PET-OMat-S (machine-learned potential) gives CO2 in Pbcn (remark: doubtful: it includes the strain energy of another functional's geometry) a relative energy vs. the Cmce polymorph of 0.130 meV/atom.
LAK predicts that CS2 in P-3m1 (remark: doubtful: it includes the strain energy of another functional's geometry) has a relative energy vs. the Cmce polymorph of 1522 meV/atom.